Simulation summary

## cobalt gallium germanide (Co₃Ga₂Ge) (space group Cmmm, orthorhombic), dilute As dopant
r2SCAN results
remark: it replaces Ge; with a chemical potential of -0.21 eV for the replaced atom
solution enthalpy referenced to the pure solute element: 0.23 eV